DFT results

ωB97M-V/SMD//B3LYP-D4 with 12 explicit outer waters gives [WO(C$_{6}$H$_{4}$O$_{2}$)(OH)(H$_{2}$O)$_{2}$] in water (octahedral, doublet, ligand bound by 2 phenolic O; ligand, in any protonation state: catecholate) a total outer-water charge (IAO) of 0.11 e. ωB97M-V/SMD//B3LYP-D4 with 12 explicit outer waters predicts that aqueous [Hf(C7H3NO4)(OH)2(H2O)2] (pentagonal bipyramidal, singlet, ligand bound by 2 carboxyl O and 1 ring N; ligand, in any protonation state: dipicolinate) has a total outer-water charge (IAO) of 0.06 e.